Cs4YNp3S8 in R-3m; r2SCAN+rVV10; saturation magnetisation μ_0M_s: 0.29 T
SnVSb in Fddd, orthorhombic; r2SCAN; shear modulus G: 73.8 GPa; Young's modulus of elasticity: 165 GPa; Poisson's ratio ν: 0.12; crystal density: 7.96 g/cm³; modulus of hydrostatic compression: 72.6 GPa; universal anisotropy index A^U: 0.03
Bi5Sc6Sb in C2/m, monoclinic; r2SCAN+rVV10; ε2 at 0.5 eV excluding the intraband (Drude) term: 7.1; ε2 at 0.75 eV excluding the intraband (Drude) term: 6.1; ε2 at 1 eV excluding the intraband (Drude) term: 14; ε2 at 1.25 eV excluding the intraband (Drude) term: 17; ε2 at 1.5 eV excluding the intraband (Drude) term: 18; ε2 at 2 eV excluding the intraband (Drude) term: 17
RuLaGe3 in I4mm, tetragonal; r2SCAN; absorption cross section per unit volume of a small sphere in water from 400 to 700 nm: 14 μm²/μm³; absorption cross section per unit volume of a small sphere in water from 700 to 1350 nm: 4.4 μm²/μm³
Sn6Rh7Hf4 in Im-3m, cubic; r2SCAN; E_f: -0.62 eV per atom
WZrMgO6 in P42nm, tetragonal; r2SCAN; electron DOS effective mass: 5.5 m_0; NC (300 K): 3.2e+20 cm^-3; energy of the next conduction band above the lowest one: 0.24 eV; effective mass of a hole (m*h): 2.1 m_0; mdh*: 2.1 m_0; effective valence band density of states (300 K): 7.5e+19 cm^-3
Bi6ZnO7(PO4)2 in C2; r2SCAN shifted to the HSE06 gap + SOC; long-wavelength refractive index: 2.16; high-frequency dielectric constant ε∞: 4.66; RI at 589 nm: 2.23; long-wavelength Δn: 0.062; birefringence at 589 nm: 0.070; Abbe number: 21
SnZrHfC in P-3m1, trigonal; r2SCAN; shortest Hf–C distance: 2.29 Å; shortest Zr–C distance: 2.31 Å; shortest Hf–Sn distance: 3.07 Å